Calculated properties

K$_4$Cl$_3$Br (space group Pmmm), +1.2% biaxial strain in the (010) plane by LDA => electron effective mass m* 0.35 m_e
wurtzite SnC (space group P6$_3$mc), -0.75% biaxial strain in the (0001) plane by GLLB-SC => electron effective mass m* 0.09 m_e